PdCu2O4 (C2/c, no. 15), neutral vacancy on the oxygen sublattice (site 1 of 2), 28 atoms per supercell / PBEsol / computed gap between filled and empty levels: 0.000 eV
WMoS3Te (P3m1, no. 156), bismuth-on-tellurium substitution, site fraction 1/4 / PBE+rVV10L / computed gap between filled and empty levels: 0.000 eV
Ge3Si (P3m1, no. 156), arsenic-on-germanium substitution (site 2 of 6), As doping level: 16.7% / r2SCAN+rVV10 / computed gap between filled and empty levels: 0.000 eV
diamond cubic Si (Fd-3m), neutral Si vacancy, 32-atom cell / GFN1-xTB (tight binding) / computed gap between filled and empty levels: 0.000 eV